Formula  Space group  Theory  Remark  Energy of formation [eV per atom]
Sn3SiGe3C3  Cm  r2SCAN meta-GGA  -  0.56
PbSn2HgTe4  P2/m  r2SCAN meta-GGA  -  -0.26
Na2LaBiTeS3  Pm  optB88-vdW  -  -1.36
Ag2CdGeCl6  R3  r2SCAN meta-GGA  -  -0.90
CrFe5Pd4  Cmmm  RPA@PBEsol  doubtful: it includes the strain energy of another functional's geometry  -0.01
TaHfWMo  P4mm  r2SCAN+SOC  -  0.00
Cs3RbBr4  Cmmm  DFT (PBEsol)  -  -1.89
TiSi4C5  Imm2  DFT-LDA  doubtful: it includes the strain energy of another functional's geometry  -0.15
wurtzite-kesterite Ag2ZnSiS4  -  r2SCAN meta-GGA  -  -0.63
GaTaO4 (gallium tantalate)  C2/m  SevenNet-0+D3(BJ) (machine-learned potential)  -  -2.49
CdMg3Te4  Pmm2  DFT-LDA  doubtful: it includes the strain energy of another functional's geometry  -0.70
FeSbS  Pmn21  r2SCAN meta-GGA  doubtful  -0.22